DFT (PBEsol) gives hexagonal KIF2 [P63/mmc] a calculated bandgap energy of 1.59 eV.

BEEF-vdW predicts that LaRh2GeP [I4mm] has a calculated bandgap energy of 0.00 eV.

HSE06 hybrid DFT predicts that trigonal RuTiCN [P-3m1] has a calculated bandgap energy of 0.00 eV.

r²SCANh gives rhombohedral Ge7STe6 [R-3m] a calculated bandgap energy of 0.41 eV.

DFT-LDA predicts that tetragonal PbZn2YMg [I-4m2] has a calculated bandgap energy of 0.00 eV.

DD-RSH-CAM gives smithsonite (ZnCO3) [R-3c] (6 GPa) a calculated bandgap energy of 8.50 eV.

TASK gives monoclinic TiZr2S6 [C2/m] a calculated bandgap energy of 1.09 eV.

WC gives wurtzite InN [P63mc] (+1.5% shear strain between [1-100] and [0001]) a calculated bandgap energy of 0.00 eV. Experimentally, unstrained InN (P63mc) has a band gap of 0.7 eV (approximate).